Simulation summary

alpha-alumina [No. 167], Cu incorporated on the Al sublattice (Cu_{Al}), neutral charge state, spin magnetic moment 2 μ_B by r2SCAN -> Cu–O distance to the 3 nearest O neighbors 1.93 Å, harmonic copper–oxygen stretch constant for the 3 closest oxygen atoms 7.4 eV/Å², distance from Cu to each of its 4th through 6th closest O neighbors 2.02 Å, bond-stretching force constant k between Cu and its 4th through 6th closest O atoms 3.8 eV/Å²
beta-gallium oxide, Cu incorporated on the Ga sublattice (Cu_{Ga}), charge-neutral, spin S = 2/2, on the Ga(oct) sublattice by r2SCAN -> d_NN(Cu–O) 1.95 Å, Cu–O stretching force constant for the nearest O atom 6.0 eV/Å², copper–oxygen separation for the 2nd to 3rd closest neighbouring oxygen atoms 1.98 Å, bond-stretching force constant between copper and each of its 2nd to 3rd closest oxygen atoms 4.8 eV/Å², interatomic distance r(Cu–O) to the 4th closest O atom 2.00 Å, spring constant along the line from copper to the 4th closest oxygen atom 4.1 eV/Å²